Within HSE06, trigonal YSc₃In₂N₆ (P3m1) (+4.5% (101̄0) biaxial strain, out-of-plane dimension fixed) is found to have a mean nearest-neighbor separation of 2.325 angstrom, a minimum distance from Y to its nearest neighbors of 2.411 angstrom and a maximum first-shell Y–neighbour separation r_max of 2.437 angstrom.

Within r²SCAN, CdZn5Se6 (R3m) (on the lattice of CdZn5S6) is found to have a mean nearest-neighbor separation of 2.352 angstrom and a mean distance d_avg of the 4 nearest atoms from the Se site of 2.372 angstrom.

tetragonal RbPbI₃ (I4/mcm) (in the CsPbI₃ lattice) was studied in HSE06, where its mean nearest-neighbor separation equals 3.364 angstrom and its mean distance d_avg of the 8 nearest atoms from the Rb site equals 4.149 angstrom.

monoclinic Mg₂CdO₃ (C2/c) (in the Mg₂ZnO₃ lattice) was studied in r²SCAN, where its mean nearest-neighbor separation equals 2.030 angstrom and its mean distance d_avg of the 6 nearest atoms from the Cd site equals 2.206 angstrom.